First-principles data

| Formula | System | Method | Remark | Result |
|---|---|---|---|---|
| clean Ru(0001) | reaction Mo(PhEt)2 → C16H19Mo* + H* (by C-H scission; Mo(PhEt)2 = bis(ethylbenzene)molybdenum), 1.01 nm² cell | r2SCAN+rVV10 | crowded by its periodic images | atoms-in-molecules (AIM) charge of the reacting Ru atom at the transition state 0.05 e; atoms-in-molecules (AIM) charge of the reacting C atom at the transition state -0.32 e; atoms-in-molecules (AIM) charge of the reacting H atom at the transition state -0.03 e |
| disordered RuO2 layer on Ru(0001), with 3.8 OH per nm² (a model of ruthenium's native oxide) | reaction AcOH → OAc* + H* (by O-H scission; AcOH = acetic acid), 1.57 nm² cell | r2SCAN+rVV10 | one patch of a glass that a learned potential made; the saddle may be that of another motion | atoms-in-molecules (AIM) charge of the reacting Ru atom at the transition state 1.25 e; atoms-in-molecules (AIM) charge of the reacting H atom at the transition state 0.64 e |
| clean Cu(111) | reaction RuO4 → RuO3* + O* at a full inhibitor layer of hexafluoroacetylacetone (enol) (bound by Hhfac → C5HO2F6* + ½ H2; 2.7 per nm²), 1.48 nm² cell | r2SCAN+rVV10 | an unconfirmed saddle; the inhibitors move aside, over an unknown barrier | atoms-in-molecules (AIM) charge of the reacting Ru atom at the transition state 1.54 e; atoms-in-molecules (AIM) charge of the reacting O atom at the transition state -1.03 e |
| RuAl(110) surface carrying 6.0 Cl atoms per nm² on its terrace | etch step *AlCl + *Cl → AlCl2(g) (the Al is an adatom, and takes Cl from the terrace), 1.00 nm² cell | r2SCAN+rVV10 | its electronic state is in doubt; r2SCAN+rVV10's magnetism here may be an artefact | atomic charge of the reacting Ru atom at the transition state from Bader analysis -1.36 e; atomic charge of the reacting Cl atom at the transition state from Bader analysis -0.69 e |